DFT results

1. Rh ad-cluster of 3 atoms on Ti(0001), most stable isomer lying flat on the surface: GGA-PBEsol (remark: includes a change of the slab's own moment; the program warned about an electronic state; the slab's magnetism may be an artefact) closest Rh···Rh contact within the cluster 2.76 Å, shortest adsorbate–Ti(surface) distance 2.29 Å, Σm_Hirshfeld over the cluster atoms (spin only) 0.0 μ_B, cluster–support adhesion energy, E_adh (gas-phase cluster fixed in the adsorbed geometry as reference, positive for binding) 18.43 eV